rev-vdW-DF2 with HSE06 band edges run on 2H-molybdenum disulphide, substitutional Br on the S site (BrS), μ_i = μ_i(pure element) for every species (remark: not checked against measurements) finished: formation energy with the Fermi level at midgap = 1.54 eV, ground-state defect charge for E_F − E_V = E_g/2 = 1 e
RPBE + Boltzmann transport run on C49 titanium disilicide (remark: the same calculation in r2SCAN missed its lab check) finished: electrical resistivity due to phonon scattering at 295 K, current along a = 15.1 micro-ohm cm, ρ_b(295 K), phonon-limited = 38.7 micro-ohm cm, ρ_c(295 K), phonon-limited = 14.3 micro-ohm cm, phonon-limited electrical resistivity at 295 K, averaged over directions = 18.5 micro-ohm cm
rev-vdW-DF2//r²SCAN+rVV10 run on O-covered TiN(111) (1 ML O in the sites the next N layer would occupy), 1/3 of the O carrying H, reaction O-H* + RuCpEt(CO)2 → O-Ru(C5H5)(CO)2* + C2H6 (RuCpEt(CO)2 = dicarbonyl(cyclopentadienyl)(ethyl)ruthenium), supercell area of 0.93 nm² (remark: not checked against measurements; a structure isn't fully relaxed; the gaseous product is hardly bound there) finished: reaction energy with the products still adsorbed, referenced to the separated reactants = 0.19 eV
r²SCAN run on amorphous In-Ga oxide (In:Ga = 3:1), O atom (bonded to 2 In and 1 Ga; 3.78 Å from the defect) at interstitial H (charge -1; as a hydroxyl; nearest metals In at 2.6 Å, In at 2.6 Å, In at 2.7 Å, Ga at 2.8 Å and Ga at 2.9 Å) (remark: such values missed their lab check; a learned potential made the glass; it may ionize in a larger cell; metals trap two of the electrons, and in HSE06 such forms are almost never as stable as charge +1) finished: C_Q(¹⁷O) = 5.15 MHz, asymmetry parameter of the nuclear quadrupole interaction = 0.51